DFT results

Formula & Space group & System & Functional & Remark & Result \\
\hline
vacuum-separated ZrO$_2$ (001) slab containing 6 cation planes and constructed from the tetragonal structure (space group P42/nmc) & - & indices for (a, b, c) = (3.6, 3.6, 5.2) Å, 1 HCl(ads) per 26 Å² on each side & PBEsol on r2SCAN+rVV10 geometries & not checked against measurements & energy of the parent bulk crystal relative to the bulk monoclinic (P21/c) phase 78.7 meV per cation \\
SiHOCH$_3$/TaSi$_2$(10$\bar{1}$2) (Si-terminated) & - & - & rev-vdW-DF2 & this method missed its lab check; the surface itself rearranges & formation energy w.r.t. CH$_4$(g) + H$_2$O(g) + SiH$_4$(g) + H$_2$(g) -0.59 eV \\
the gas-phase dissociative electron attachment e⁻ + Ru(allyl)Cl(CO)3 → Ru(allyl)(CO)3⁻ + Cl & - & - & r2SCAN-D4//ωB97X-D3(BJ) & not checked against measurements & minimum energy thermochemically required for the reaction at 0 K 1.30 eV \\
Al_4 on fully CH$_3$-terminated Si(111) (one CH$_3$ on each top Si atom) & - & not reacted with the substrate & r2SCAN+rVV10 & this method missed its lab check & energy of the heaped or upright form less the flat-lying form 0.07 eV \\
gas-phase dissociative ionization e⁻ + RhCp(CO)(SMe2) → Rh(CO)(SMe2) + Cp⁺ + 2 e⁻ & - & - & B2GP-PLYP-D3(BJ)//ωB97X-D3(BJ) & not checked against measurements & minimum energy thermochemically required for the reaction at 0 K 11.83 eV \\
ZrIr & Cmcm, #63 & - & PBEsol + Boltzmann transport & the same calculation in r2SCAN missed its lab check & ρ$_a$(373 K), phonon-limited 10.2 micro-ohm cm; b-axis phonon-limited resistivity at 373 K 51.3 micro-ohm cm; electrical resistivity due to phonon scattering at 373 K, current along c 19.1 micro-ohm cm; direction-averaged phonon-limited resistivity at 373 K 17.7 micro-ohm cm \\
gaseous IrF3Cl & - & name: chlorotrifluoroiridium & ωB97M-V//ωB97X-D3(BJ) & - & Ir-centred 5d character of the orbital holding the additional electron in the structurally relaxed anion 69 %; Cl-centred 3p character of the orbital holding the additional electron in the structurally relaxed anion 19 %; F-centred 2p character of the orbital holding the additional electron in the structurally relaxed anion 11 %; excess-electron orbital RMS radius (optimised anion) 1.6 Å \\
wz-AlN:Mg,Zr with 8.33% Mg and 8.33% Zr as percentages of all cation sites & - & (0001) film, ε$_{xx}$ = ε$_{yy}$ = -2%, single SQS cell (Al$_{40}$Mg$_4$Zr$_4$N$_{48}$) & DFT (r2SCAN) & not checked against measurements & a lattice parameter 3.114 Å; lattice parameter c 5.084 Å \\
sublimation Ti2(C6H18N4Si)2(NMe2)4(s) → Ti2(C6H18N4Si)2(NMe2)4(g) (C6H18N4Si has SMILES CN(C)[Si]([N-2])(N(C)C)N(C)C) & - & molecular solid, space group: P$\bar{1}$, formula units per primitive cell: 1 & rev-vdW-DF2 & this method missed its lab check on differences between like compounds; probably too high, as the crystal has no thermal expansion or disorder & molar entropy of sublimation at T = 298 K and p = 1 bar 287 J/(mol K) \\
gas-phase reaction MoOF3 → MoF3 + O & - & - & ωB97M-V//PBE0-D3(BJ) in PySCF & not checked against measurements & ΔH_298K of reaction 566.9 kJ/mol \\
amorphous Ta2O5 with 4.7 OH per nm² & - & reaction O-H* + Ru(EtCp)2 → O-Ru(EtCp)* + EtCpH (Ru(EtCp)2 = bis(ethylcyclopentadienyl)ruthenium) at a full inhibitor layer of butanethiol (bound by BuSH + OH* → C4H9S* + H2O; 3.1 per nm²), 1.27 nm² cell & ωB97M-V//r2SCAN+rVV10 & not checked against measurements; one patch of a glass that a learned potential made; the separated products may be too high; the slab has a lower form & reaction energy from the separated reactants to the separated products 1.09 eV \\
an isolated pair of neutral Si and La atoms & - & lowest electronic state found, relative to the separate atoms & scalar-relativistic ωB97M-V & not checked against measurements & E$_{int}$ at R = 2 Å -0.766 eV; E$_{int}$ at R = 2.2 Å -2.278 eV \\
cyclo[C(CH2CH3)CH2CH2CH2CH] adsorbed on Ru(10-11) & - & - & detailed balance with unit sticking on optB88-vdW//rev-vdW-DF2 & the same calculation in rev-vdW-DF2 missed its lab check on binding energies & base-10 logarithm of the desorption rate constant in s⁻¹ at 200 °C -0.1; base-10 logarithm of the desorption rate constant in s⁻¹ at 300 °C 3.1; base-10 logarithm of the desorption rate constant in s⁻¹ at 400 °C 5.3 \\
CoSi$_2$ & Fm$\bar{3}$m, #225 & H atoms randomly occupying interstitial sites, mean over directions with stationary atoms, 12.1 defects for every 100 sites of the host lattice & PBEsol + Kubo-Greenwood & not checked against measurements; not fully relaxed & ρ$_0$ 15.5 micro-ohm cm; ratio of residual resistivity ρ$_0$ to defect content 1.3 μΩ cm per % of sites \\
gaseous Ru(C6H6)2 & - & name: bis(benzene)ruthenium & B2GP-PLYP-D3(BJ)//ωB97X-D3(BJ) & not checked against measurements; spin-contaminated; the ion is at best metastable; a dipole-bound anion wouldn't show in this basis & EA_ad (rearranged anion structure) 0.09 eV \\
adsorbate-free AlN(10$\bar{1}$0) & - & etch step *NH2 + *NH → *N + NH3(g) (NH3 forming from NH2 and a neighbouring NH; once the site has reacted with 3 HCl), periodic surface cell, 0.93 nm² in area & r2SCAN+rVV10 & - & r(N-H) at the TS, bond formed 1.28 Å; interatomic N-H distance in the activated complex (bond cleaved by the reaction) 1.57 Å; r‡(N-Al), shorter of two cleaved bonds 2.00 Å; N–Al distance at the saddle point, longer of two bonds broken by the reaction 2.30 Å; lower bound for the TS imaginary mode (magnitude) 1304 cm-1 \\
amorphous oxide with a metal composition of In:Ga:Zn = 1:3:6 & - & Ga atom (bonded to 5 O; to 4 O without the defect; 3.20 Å from the defect) at an O vacancy (charge 0; the missing O was bonded to 1 Ga and 3 Zn; nearest metals Zn at 1.5 Å, Zn at 1.6 Å, Zn at 1.9 Å, Ga at 2.6 Å and Zn at 3.1 Å) & DFT (r2SCAN) & not checked against measurements; a learned potential made the glass; includes a lasting rearrangement of the glass; with the core hole its sign may differ & ΔE$_B$(Ga 1s, initial state) with respect to the pristine-film Ga average 0.40 eV; ΔE$_B$(Ga 1s, initial state) with respect to the same site in the defect-free cell 0.14 eV \\
organosilicate glass (SiCOH) with two methyl groups to three Si (modelled as Si27C18O45H54) & - & reaction Si-O + H2 → Si-H + H-O of one molecule with one Si-O bond, at the bond with the lowest transition state found & r2SCAN on r2SCAN+rVV10 geometries & barely checked against measurements; the glass is a bond-switching model; probably about 0.2 eV too low, to judge by coupled cluster on molecules & activation energy E$_a$ from the lowest-energy pre-reaction state at the bond 2.37 eV \\
P solute atom at the Σ9 (114) symmetric tilt grain boundary about the [1$\bar{1}$0] axis in body-centred cubic Mo & - & A = 0.84 nm² per solute & RPBE & only its sign in r2SCAN was checked against measurements & Rice-Wang ΔW$_{sep}$ per solute, most favorable free-surface site on either side of the fracture (< 0 embrittling) -1.01 eV \\
O-vacancy defect in amorphous Ga$_2$O$_3$ & - & 180-atom cell, configuration 1 & HSE06 (relaxed in HSE06) & a learned potential made the glass; not checked against measurements; the RPA puts such levels lower in energy & E$_C$ − ε(+2/0) with each charge state at its lowest-energy site 0.32 eV \\
the reaction C2H5* → CH3CH* + H* on Si-terminated C54-TiSi2(111) & - & - & RPBE//rev-vdW-DF2 & not checked against measurements & ΔE of reaction with adsorbates at infinite separation 0.56 eV \\
gaseous Ni(NH2) & - & name: amidonickel & binary-encounter-Bethe (BEB) theory on Hartree-Fock orbitals with an ωB97M-V threshold & not checked against measurements; Hartree-Fock's electronic state may differ from DFT's & total cross section for ionization by electron impact at 50 eV 5.60 Å²; total cross section for ionization by electron impact at 70 eV 5.89 Å²; total cross section for ionization by electron impact at 100 eV 5.81 Å²; total cross section for ionization by electron impact at 200 eV 4.93 Å²; total cross section for ionization by electron impact at 500 eV 3.18 Å²; total cross section for ionization by electron impact at 1000 eV 2.04 Å² \\
gaseous ZrFCl & - & name: chlorofluorozirconium & PBE0-D3(BJ)//ωB97X-D3(BJ) & not checked against measurements & IP_ad 7.22 eV; vertical electron affinity 1.05 eV \\
cubic diamond (C) & - & point defect K$_{\mathrm{C}}$, defect charge +1, spin moment 2 μ$_B$, concentration 1·10²⁰ cm⁻³, neglecting scattering by free electrons and holes & r2SCAN + T-matrix and Boltzmann transport & this method missed its lab check on dopants that give free carriers; leaves out scattering by the defect's spin or reorientation & average rate of phonon scattering by defects at 4 THz from bond-stiffness changes alone 0.74 ns⁻¹; average rate of phonon scattering by defects at 6 THz from bond-stiffness changes alone 4.5 ns⁻¹; average rate of phonon scattering by defects at 8 THz from bond-stiffness changes alone 21 ns⁻¹; average rate of phonon scattering by defects at 12 THz from bond-stiffness changes alone 250 ns⁻¹; average rate of phonon scattering by defects at 16 THz from bond-stiffness changes alone 180 ns⁻¹; average rate of phonon scattering by defects at 24 THz from bond-stiffness changes alone 130 ns⁻¹ \\